When spinel magnesium cobaltite (at 600 K) is calculated with r2SCAN+U, the frequency ω at which the normalized cumulative κL reaches 50% is 106 cm-1 and the frequency ω at which the normalized cumulative κL reaches 90% is 259 cm-1. When Ge1 Mg2 P4 Sn1 (I-4) is calculated with DFT-r2SCAN, the hole Fröhlich polaron binding energy is 16 meV and the electron polaron binding energy (Fröhlich model) is 15 meV.